formula	system	method	remark	IR intensity per cell summed over both in-plane directions [km/mol]
amorphous SiO2 with 4.1 OH per nm²	band of the O-H stretch of weakly hydrogen-bonded OH bonded to Si (one mode per cell) at the reacting site before the step O-H* + (O)2Hf(C5H5)(NMe2)* → (O)3Hf(C5H5)* + HNMe2 (earlier: HfCp(NMe2)3 binds at O-H and loses NMe2 as HNMe2, then the grafted group loses NMe2 as HNMe2 to another O-H), 1.5 nm² cell	PBEsol	not checked against measurements; one small patch, and a learned potential made the glass; rough, from few k-points	320